Calculated properties

compound  symmetry  case  theory  remark  result
Pd2ZnIn2(100)  P4/mbm  6.9 Å film  HSE06  doubtful  density of electronic states g(E) within roughly 0.2 eV on either side of the Fermi level 0.370 states/eV per atom
Pt4Au5  I4/mmm  -  HSE06  -  density of electronic states g(E) within roughly 0.2 eV on either side of the Fermi level 0.499 states/eV per atom
Ta3Ru4Al(110)  P4/mmm  10.8 Å film  r2SCAN+SOC  -  density of electronic states g(E) within roughly 0.2 eV on either side of the Fermi level 0.585 states/eV per atom
TiZnGa(11-20)  P6_3/mmc  8.4 Å film  r2SCAN  -  density of electronic states g(E) within roughly 0.2 eV on either side of the Fermi level 0.616 states/eV per atom
Zr4CN3(110)  P4/mmm  11.5 Å film  HSEsol  -  density of electronic states g(E) within roughly 0.2 eV on either side of the Fermi level 0.299 states/eV per atom
Au5In2Sb2(10-10)  P-3m1  14.2 Å film  r2SCAN  -  density of electronic states g(E) within roughly 0.2 eV on either side of the Fermi level 0.351 states/eV per atom
Pd3Ni(100)  I4/mmm  3.8 Å film  PBEsol+SOC  -  density of electronic states g(E) within roughly 0.2 eV on either side of the Fermi level 1.744 states/eV per atom; largest atomic spin magnetic moment 0.974 μB; maximum absolute local orbital moment 0.076 μB
NbW2Mo8  C2/m  (100) surface, 5.6 Å film  HSE06  -  density of electronic states g(E) within roughly 0.2 eV on either side of the Fermi level 0.776 states/eV per atom
VSn3S3Se5  Pm  2D slab, 1 layer  rVV10  -  density of electronic states g(E) within roughly 0.2 eV on either side of the Fermi level 0.276 states/eV per atom; spin polarization P close to the Fermi level 54.45 %; largest atomic spin magnetic moment 0.746 μB
NbRuNiAl(100)  I-4m2  8.0 Å film  r2SCAN  -  density of electronic states g(E) within roughly 0.2 eV on either side of the Fermi level 0.762 states/eV per atom
ScMoO2(10-10)  R-3m  4.4 Å film  PBEsol  doubtful  density of electronic states g(E) within roughly 0.2 eV on either side of the Fermi level 0.292 states/eV per atom
IrBiO4(001)  P2_1/c  7.3 Å film  PBEsol  -  density of electronic states g(E) within roughly 0.2 eV on either side of the Fermi level 0.627 states/eV per atom